According to PBEsol, V2MoO6 [P-31m] has a formation energy of -2.29 eV per atom.
According to LDA, TiMo₅Ge₂ [P4̄m2, tetragonal] (remark: doubtful: it includes the strain energy of another functional's geometry) has a formation energy of -0.31 eV per atom.
At the LDA level, C₁₀H₁₀Cl₂CdN₆O₂ [P1̄, triclinic] (remark: doubtful: it includes the strain energy of another functional's geometry) shows a formation energy of -0.39 eV per atom.
According to PBEsol, Ag2HgGeS4 [I-42m] has a formation energy of -0.25 eV per atom.
According to r2SCAN, Zr₄Ag₃Pd₅Sn₄ [P4̄3m, cubic] has a formation energy of -0.51 eV per atom.
At the PBEsol level, HgZn₂Cd₂STe₄ [P1, triclinic] shows a formation energy of -0.37 eV per atom.
At the MACE-MPA-0 (machine-learned potential) level, BAl₄N₂P₃ [I4̄m2, tetragonal] shows a formation energy of -0.69 eV per atom.
At the rMS-RPBEl level, YSc₄GaN₆ [P3m1, trigonal] (remark: doubtful: it includes the strain energy of another functional's geometry) shows a formation energy of -1.41 eV per atom.
At the r²SCAN+rVV10 level, ordered TiSe₀.₂₅Te₁.₇₅ [Pm, monoclinic] shows a formation energy of -0.78 eV per atom.
According to r2SCAN, Li₇Au₂ [P3̄1m, trigonal] has a formation energy of -0.26 eV per atom.
In experiments on Ni3Al (Pm-3m), the formation enthalpy is -150.8 kJ/mol (298 K). At the PBEsol level, L12 Ni₃Al shows a formation energy of -0.43 eV per atom.
According to PET-OMAD-S (machine-learned potential), Sc₅RhCu₄ [P4/mmm, tetragonal] has a formation energy of -0.42 eV per atom.
According to HSE06, NbMo2Te6 [C2/m] (remark: doubtful: it includes the strain energy of another functional's geometry) has a formation energy of -0.27 eV per atom.
According to MS1, Sr3Bi2 [P-3m1] (remark: doubtful: it includes the strain energy of another functional's geometry) has a formation energy of -0.92 eV per atom.
At the LDA level, BaRhSi [P213] (remark: doubtful: it includes the strain energy of another functional's geometry) shows a formation energy of -0.66 eV per atom.
At the PBEsol level, Pb₃Zn₄S₃Te₄ [R3m, rhombohedral] shows a formation energy of -0.35 eV per atom.
At the r2SCAN level, Ta₄Hf₅ [P3̄m1, trigonal] shows a formation energy of 0.17 eV per atom.
At the r2SCAN level, CrRh2Sn [Fm-3m] shows a formation energy of -0.38 eV per atom.
At the PET-OMAD-S (machine-learned potential) level, GaBPAs [R3m] shows a formation energy of 0.01 eV per atom.
In the lab, LaPd (Cmcm) shows a formation enthalpy of -150 kJ/mol (298 K, high temperature calorimetry). According to BEEF-vdW, LaPd [P6₃/mmc, hexagonal] has a formation energy of -0.74 eV per atom.
According to AM05, Pt₅Au [P4/mmm, tetragonal] (remark: doubtful: it includes the strain energy of another functional's geometry) has a formation energy of 0.03 eV per atom.
According to SevenNet-0 (machine-learned potential), MgTi₄Co₅ [P4/mmm, tetragonal] has a formation energy of -0.39 eV per atom.
According to PET-OMat-S (machine-learned potential), Ru₄Co₂NiAl₇ [C2/m, monoclinic] has a formation energy of -0.66 eV per atom.
According to LDA, Y2ScGaO6 [R-3] (remark: doubtful: it includes the strain energy of another functional's geometry) has a formation energy of -3.45 eV per atom.
At the LDA level, CrNbO₃ [R3̄c, rhombohedral] (remark: doubtful: it includes the strain energy of another functional's geometry) shows a formation energy of -2.28 eV per atom.
At the SOGGA level, La₂PdAuO₆ [R3̄, rhombohedral] (remark: doubtful: it includes the strain energy of another functional's geometry) shows a formation energy of -1.83 eV per atom.
According to HSE06, Sc₂CuAgO₄ [P6̄m2, hexagonal] has a formation energy of -2.51 eV per atom.
At the HSE06 level, Sc₂Te₃ [Fddd, orthorhombic] shows a formation energy of -1.46 eV per atom.
At the PBEsol level, CrVO₄ [C2/m, monoclinic] shows a formation energy of -2.23 eV per atom.
According to HSE06+D3(BJ), C10H8Br2Cl2Bi2Pt [P-1] has a formation energy of 0.15 eV per atom.
According to HSE06, TaIrP [Pnma, orthorhombic] (remark: doubtful: it includes the strain energy of another functional's geometry) has a formation energy of -0.82 eV per atom.
According to PET-OMat-S (machine-learned potential), Ca₂RuPdZn [Imm2, orthorhombic] has a formation energy of -0.29 eV per atom.